DFT results

GGA-PBEsol run on (011) twin boundary in MnP-type NiSi with interstitial N, one impurity atom per 0.66 nm² (remark: not checked against measurements) finished: ΔE_seg for the preferred segregation site, vs an interstitial site in bulk NiSi (<0 = bound) = -0.42 eV